{"compound": "elementary step CH3OH* → CH2OH* + H* on CH3-covered Ru(0001) with 5.9 preadsorbed CH3 per nm²", "system": "1.02 nm² cell", "method": "harmonic transition-state theory on r2SCAN+rVV10//rev-vdW-DF2", "remark": "the same calculation in rev-vdW-DF2 missed its lab check on clean surfaces' barriers", "log10 of the forward rate coefficient in s⁻¹ at 200 °C": 5.9, "log10 of the forward rate coefficient in s⁻¹ at 300 °C": 7.0, "log10 of the forward rate coefficient in s⁻¹ at 400 °C": 7.8, "log10 of the backward rate constant in site⁻¹ s⁻¹ at 300 °C and unit coverages": 4.5}
{"compound": "reaction Rh(EtCp)(CO)2* → Rh(cyclo[C(CHCH3)CHCHCHCH])(CO)2* + H* on Rh(111) precovered with 5.7 NH per nm²", "system": "1.57 nm² cell", "method": "harmonic transition-state theory on optB88-vdW//rev-vdW-DF2", "remark": "the same calculation in rev-vdW-DF2 missed its lab check on clean surfaces' barriers; may be too fast, as any rise to the separated fragments isn't counted", "log10 of the forward rate coefficient in s⁻¹ at 200 °C": 5.2, "log10 of the forward rate coefficient in s⁻¹ at 300 °C": 6.5, "log10 of the forward rate coefficient in s⁻¹ at 400 °C": 7.4, "log10 of the reactive sticking coefficient at 300 °C, neglecting site blocking by the layer": 0.0}